IrCo3 (Cmmm), +3% biaxial strain in the (001) plane; DFT-PBEsol; mean density of states in a window of roughly ±0.2 eV centred on E_F 1.315 states/eV per atom; Fermi velocity averaged over the Fermi surface 2.959 10⁵ m/s; degree of spin polarisation around E_F -47.79 %; maximum site-projected spin moment 1.900 μ_B; energy relative to the unstrained structure 28.18 meV per atom; avg. in-plane stress (+ = tension) 12.84 GPa
GeSn (P63mc, no. 186); rVV10 (remark: doubtful); mean density of states in a window of roughly ±0.2 eV centred on E_F 0.049 states/eV per atom
theta-Ni2Si (P63/mmc), at 6 GPa; LAK; mean density of states in a window of roughly ±0.2 eV centred on E_F 0.528 states/eV per atom
Ir2RuW (Pmm2, no. 25), +1% uniaxial strain along [001]; DFT-PBEsol; mean density of states in a window of roughly ±0.2 eV centred on E_F 0.576 states/eV per atom; Fermi velocity averaged over the Fermi surface 5.065 10⁵ m/s; energy relative to the unstrained structure 2.160 meV per atom; uniaxial normal stress (compression negative) 5.362 GPa
CuTlF4 (R-3m); DFT-PBEsol; mean density of states in a window of roughly ±0.2 eV centred on E_F 0.617 states/eV per atom; degree of spin polarisation around E_F -77.79 %; maximum site-projected spin moment 0.382 μ_B
AgC12, two-dimensional (2D) nanosheet; DFT-PBEsol; mean density of states in a window of roughly ±0.2 eV centred on E_F 0.076 states/eV per atom
SnSi3C2Ge2 (Cm), +1% uniaxial strain along [001]; GFN1-xTB (tight binding); mean density of states in a window of roughly ±0.2 eV centred on E_F 0.073 states/eV per atom; energy relative to the unstrained structure 0.771 meV per atom; uniaxial normal stress (compression negative) 1.389 GPa
PtV3 (Pm-3n, no. 223), on the lattice of Ti3Pt; DFT-PBE; mean density of states in a window of roughly ±0.2 eV centred on E_F 1.615 states/eV per atom; maximum site-projected spin moment 0.000 μ_B